With GGA-PBEsol, we obtain for W₂S₅O (C2/m, no. 12) (remark: doubtful: the cell and its end members may not have kept one structure) an E_mix (ref. WO₃ and WS₃, both P4/nmm) of 16.68 meV atom⁻¹. Calculations on W₂SO₅ (P4mm, no. 99) with GGA-PBEsol (remark: doubtful: the cell and its end members may not have kept one structure) yield an E_mix (ref. WO₃ and WS₃, both P4/nmm) of 36.07 meV atom⁻¹.